Computed values

Y2MnO4(AsO4) [I-4m2] by r2SCAN+U and HSE06 => largest longitudinal e 0.13 C/m², largest longitudinal d 0.5 pC/N, largest shear d 5.3 pC/N, size of hydrostatic d 0.0 pC/N, largest longitudinal g 5.0 mV m/N, largest thickness coupling k2 0.1 %
ZnBeS2 [P-4m2] by r2SCAN => largest longitudinal e 0.03 C/m², largest longitudinal d 0.2 pC/N, largest shear d 0.5 pC/N, size of hydrostatic d 0.0 pC/N, largest longitudinal g 3.4 mV m/N, largest thickness coupling k2 0.0 %
CCuFKO3 [#26] by r2SCAN and HSE06 => largest longitudinal e 0.46 C/m², largest longitudinal d 7.4 pC/N, largest shear d 13.0 pC/N, size of hydrostatic d 4.1 pC/N, largest longitudinal g 120 mV m/N, largest thickness coupling k2 3.8 %
CaGa2O4 [Pna21] by r2SCAN => largest longitudinal e 0.75 C/m², largest longitudinal d 5.4 pC/N, largest shear d 10.6 pC/N, size of hydrostatic d 4.0 pC/N, largest longitudinal g 51.7 mV m/N, largest thickness coupling k2 3.2 %